- amorphous SiO2 surface bearing 4.1 OH groups per nm², MoOCl4 adsorbed on a full inhibitor layer of (dimethylamino)trimethylsilane (bound by SiMe3(NMe2) + H* → SiC3H9* + C2H7N; 2.8 per nm²), less one molecule per cell,, 1.45 nm² cell: HSE06-D3(BJ)//r2SCAN+rVV10 (remark: not checked against measurements; one patch of a glass that a learned potential made; the slab has a lower form) molecular adsorption energy (negative if bound) -0.75 eV
- bare (0001) face of ruthenium, tetrakis(dimethylamido)hafnium adsorbed on a full inhibitor layer of butanoic acid (bound by nPrCOOH → C4H7O2* + ½ H2; 6.3 per nm²), less one molecule per cell,, 1.57 nm² cell: optB88-vdW//r2SCAN+rVV10 (remark: not checked against measurements) molecular adsorption energy (negative if bound) -0.77 eV
- clean C54-TiSi2(001), tetrakis(dimethylamido)hafnium adsorbed on a full inhibitor layer of butanethiol (bound by BuSH → C4H9S* + H*; 5.1 per nm²), 1.57 nm² cell: r2SCAN+rVV10 (remark: not checked against measurements; the slab has a lower form) molecular adsorption energy (negative if bound) -0.59 eV
- a-Si3N4 surface bearing 4.3 NH2 groups and 4.3 NH groups per nm², tetraisopropoxohafnium adsorbed on a full inhibitor layer of acetylacetone (enol) (bound by Hacac + NH2* → C5H7O2* + NH3; 3.4 per nm²), less one molecule per cell,, 1.16 nm² cell: optB88-vdW//r2SCAN+rVV10 (remark: not checked against measurements; crowded by its periodic images; one patch of a glass that a learned potential made; the slab has a lower form) molecular adsorption energy (negative if bound) -1.55 eV
- amorphous Al2O3 surface bearing 7.2 OH groups per nm², bis(ethylcyclopentadienyl)ruthenium adsorbed on a full inhibitor layer of acetic acid (bound by AcOH + OH* → C2H3O2* + H2O; 5.4 per nm²), 1.11 nm² cell: HSE06-D3(BJ)//r2SCAN+rVV10 (remark: not checked against measurements; crowded by its periodic images; one patch of a glass that a learned potential made; the reference layer relaxed to a lower form; the slab has a lower form) molecular adsorption energy (negative if bound) -0.85 eV
- pristine TiN(100), WCl5 adsorbed on a full inhibitor layer of acetylacetone (enol) (bound by Hacac → C5H7O2* + ½ H2; 3.4 per nm²), less one molecule per cell,, 1.78 nm² cell: r2SCAN+rVV10 (remark: not checked against measurements) molecular adsorption energy (negative if bound) -2.79 eV
- bare (110) face of tungsten, Mo(CO)6 adsorbed on a full inhibitor layer of thiophene (bound by thiophene → C4H4S*; 2.7 per nm²), 1.48 nm² cell: rev-vdW-DF2//r2SCAN+rVV10 (remark: not checked against measurements) molecular adsorption energy (negative if bound) -0.49 eV
- amorphous Ta2O5 with 4.7 OH per nm², MoO2Cl2 adsorbed on a full inhibitor layer of acetic acid (bound by AcOH + OH* → C2H3O2* + H2O; 3.9 per nm²), 1.27 nm² cell: r2SCAN+rVV10 (remark: not checked against measurements; one patch of a glass that a learned potential made; the slab has a lower form) molecular adsorption energy (negative if bound) -1.37 eV
- bare Mo(110), Mo(CO)6 adsorbed on a full inhibitor layer of butylphosphonic acid (bound by BuPO3H2 → PC4H10O3* + ½ H2; 5.9 per nm²), 1.54 nm² cell: r2SCAN+rVV10 (remark: not checked against measurements) molecular adsorption energy (negative if bound) -0.38 eV
- amorphous HfO2 with 6.7 OH per nm², (diethylamino)trimethylsilane adsorbed, 1.19 nm² cell: rev-vdW-DF2//r2SCAN+rVV10 (remark: not checked against measurements; one patch of a glass that a learned potential made) molecular adsorption energy (negative if bound) -0.92 eV